DFT results

diamond cubic Si [Fd-3m], Sb on Si's site next to a vacancy of Si, charge -2, spin 1/2, about D3d symmetry, nucleus: Si with 4 Si at 2.36 to 2.39 Å, 2.39 Å from the atom with the most spin, mean of 6 alike by DD-PBE0 on HSE06 geometries (remark: probably depends on the cell's size; sensitive to the k-mesh; rough, as it's sensitive to the k-mesh; the isotropic part lacks core polarization) → Si-29 contact hyperfine constant -9.71 MHz, axial spin-dipolar term b of the ²⁹Si A-tensor (A∥ = a$_{iso}$ + 2b) -2.47 MHz
α-quartz silicon(IV) oxide [No. 154], oxygen-site phosphorus, charge +1, spin 1, about C1 symmetry, nucleus: Si with 3 O at 1.59 Å and 1 P at 2.23 Å, 2.23 Å from the atom with the most spin by r2SCAN on HSE06 geometries (remark: the ground state is unsure; the isotropic part lacks core polarization) → Si-29 contact hyperfine constant -9.29 MHz, axial spin-dipolar term b of the ²⁹Si A-tensor (A∥ = a$_{iso}$ + 2b) -1.90 MHz
beta-trisilicon tetranitride, silicon-site chromium, charge -2, spin 2, about Cs symmetry, nucleus: Si with 4 N at 1.66 to 1.75 Å, 3.11 Å from the atom with the most spin, mean of 2 alike by DD-PBE0 on HSE06 geometries (remark: the isotropic part lacks core polarization) → Si-29 contact hyperfine constant -8.40 MHz, axial spin-dipolar term b of the ²⁹Si A-tensor (A∥ = a$_{iso}$ + 2b) -0.63 MHz
4H-carborundum, complex of a carbon self-interstitial and hydrogen in an interstitial position, 4H polytype, charge 0, spin 1/2, about Cs symmetry, nucleus: Si with 4 C at 1.81 to 1.89 Å, 2.59 Å from the atom with the most spin, mean of 2 alike by DD-PBE0 on HSE06 geometries (remark: the isotropic part lacks core polarization) → Si-29 contact hyperfine constant -85.7 MHz, axial spin-dipolar term b of the ²⁹Si A-tensor (A∥ = a$_{iso}$ + 2b) -7.15 MHz